Q: What does B1WC give for In8Al2As8BiSb in Pm, #6 (remark: doubtful: it includes the strain energy of another functional's geometry)?
A: The energy of mixing from In4AlAs4Sb and In4AlAs4Bi in the R3m structure is 4.017 meV/atom.

Q: What does r²SCAN+D3(BJ)-ATM give for the CdHfF6(001) surface in Fm-3m, #225 (12.6 Å film)?
A: The electron affinity is 3.93 eV.

Q: What does HSE06 give for a neutral Sb vacancy (site 1 of 2) in Ga2AsSb in P1, #1 (32-atom cell)?
A: The computed widest gap near the Fermi level is 0.649 eV and the computed gap between filled and empty levels is 0.000 eV.
Experimentally, undoped GaAs0.5Sb0.5 (alloy, F-43m) has a band gap of 0.81 eV.

Q: What does BEEF-vdW give for a neutral He interstitial in LaZr8 in I4/mmm (27-atom cell)?
A: The density of states within about 0.4 eV of the Fermi level is 1.339 states/eV per atom.

Task: estimate the MACE-MPA-0 (machine-learned potential) result for neutral antisite B on the Ge sublattice in Mn5B2Ge in Fmmm, #69 (32-atom cell, from the pure elements).
Answer: formation energy -0.37 eV

Task: estimate the MACE-MPA-0 (machine-learned potential) result for a neutral Se vacancy in MnHgSe2 in P63/mmc (32-atom cell, from the pure elements).
Answer: formation energy 1.16 eV

Task: estimate the PET-MAD-S 1.6 (machine-learned potential) result for the RhPd2In6(11-20) surface in P-3m1, #164 (4.5 Å film).
Answer: surface energy 0.96 J/m²

Q: What does SCAN0 give for Cd4AsSe2I in I-4?
A: The computed band gap is 2.10 eV.

Q: What does GGA-PBEsol give for Y substituting for Sr in distrontium stannate (Sr2SnO4) in P42/ncm, #138 (1 in 8)?
A: The substitution energy is -0.10 eV.

Q: What does optPBE-vdW give for the PbCuF4(010) surface in C2/m, #12 (11.5 Å film)?
A: The ionization potential is 7.25 eV.

Q: What does MS0 give for the Fe4Al3Si(110) surface in P4/mmm, #123 (9.9 Å film)?
A: The net magnetic moment is 0.55 μB per atom.

Q: What does r²SCAN give for the (100) surface of Y3Fe2B2N3 in I4/mmm (5.1 Å film)?
A: The density of states within about 0.2 eV of the Fermi level is 0.381 states/eV per atom, the spin polarisation near the Fermi level is -31.30 % and the largest spin moment on one atom is 2.617 μB.

Task: estimate the HSE06 result for Ru substituting for Nb in fergusonite LuNbO4 in C2/c (25% Ru).
Answer: computed widest gap near the Fermi level 1.951 eV, computed gap between filled and empty levels 1.951 eV, net spin moment of the cell 1 μB and largest spin moment on one atom 0.555 μB

Task: estimate the r²SCAN result for ReMoAu10 in Imm2, #44.
Answer: mean distance from Re to its 12 nearest neighbours 2.868 Å

Task: estimate the PET-OMat-S (machine-learned potential) result for the Fe2Co3Ga(10-10) surface in P-3m1, #164 (6.9 Å film).
Answer: surface energy 2.37 J/m²

Task: estimate the GGA-PBEsol result for NbCo3Al2 in P4/mmm, #123.
Answer: density of states within about 0.2 eV of the Fermi level 0.519 states/eV per atom, shear modulus (Hill average) 113.4 GPa, Young's modulus (Hill average) 287.4 GPa, elastic constant C11 342.5 GPa, elastic constant C12 126.6 GPa and elastic constant C13 147.4 GPa

Task: estimate the LDA result for YGeBi in Cmcm, #63 (remark: doubtful).
Answer: density of states within about 0.4 eV of the Fermi level 0.370 states/eV per atom

Q: What does HSE06 give for the ThAsS(101) surface in P4/nmm, #129 (7.2 Å film)?
A: The work function is 4.30 eV.

Task: estimate the LDA result for a neutral F vacancy in Mn2SnF6 in P-31m, #162 (27-atom cell) (remark: doubtful).
Answer: computed widest gap near the Fermi level 0.603 eV and computed gap between filled and empty levels 0.573 eV

Q: What does r²SCAN give for Ni2Cu3Al5 in Cm, #8?
A: The mean distance from Al to its 10 nearest neighbours is 2.629 Å.

Task: estimate the GGA-PBEsol result for a (100) thin film of BaAu2InSn (about 9 Å thick, with Pt for the outermost Au) (remark: doubtful).
Answer: density of states within about 0.2 eV of the Fermi level 0.675 states/eV per atom

Task: estimate the GGA-PBEsol result for a (110) thin film of TiPt (about 8 Å thick).
Answer: lattice constant a 4.826 Å, lattice constant b 5.330 Å, mean distance to the nearest neighbour 2.546 Å and height between the outermost atoms 6.851 Å

Q: What does HSE12 give for the LaFeF6(001) surface in Fm-3m, #225 (8.5 Å film)?
A: The largest spin moment on one atom is 4.374 μB.

Q: What does r²SCAN+rVV10 give for Co4PtNi4 in I4/mmm, #139?
A: The density of states within about 0.2 eV of the Fermi level is 0.838 states/eV per atom, the spin polarisation near the Fermi level is -66.11 % and the largest spin moment on one atom is 2.017 μB.

Task: estimate the r²SCAN result for Fe substituting for Ga in rock-salt gallium(II) telluride (1 in 27) (remark: doubtful).
Answer: substitution energy 0.52 eV

Q: What does r²SCAN give for zinc dioxide (ZnO2) in Fm-3m, #225?
A: The volume is 9.7 Å³ per atom.

Task: estimate the SevenNet-l3i5 (machine-learned potential) result for Ca substituting for Sn in scrutinyite-type stannic oxide (1 in 8).
Answer: substitution energy 1.10 eV

Task: estimate the r²SCAN result for a (100) thin film of Y2Mo2Ge2C (about 9 Å thick (on the ordered crystal's own axes), with Cr for the outermost Mo).
Answer: computed band gap 0.00 eV

Q: What does r²SCAN give for a neutral Al vacancy (next to 4 Ni) in NiAg2Al4 in I4mm, #107 (35-atom cell)?
A: The mean outward shift of the defect site's first shell of neighbours is 0.003 Å and the largest shift of a host atom is 0.096 Å.

Q: What does HSE03 give for a neutral S vacancy (site 6 of 6) in CdZn7S6Te2 in P3m1, #156 (48-atom cell)?
A: The computed widest gap near the Fermi level is 0.727 eV and the computed gap between filled and empty levels is 0.727 eV.

Task: estimate the HSEsol+SOC result for the LaZnAl(100) surface in Imm2, #44 (9.2 Å film).
Answer: density of states within about 0.2 eV of the Fermi level 0.533 states/eV per atom

Q: What does GGA-PBEsol give for the Ta5RhPt4(110) surface in P4/mmm, #123 (7.9 Å film)?
A: The work function is 4.68 eV.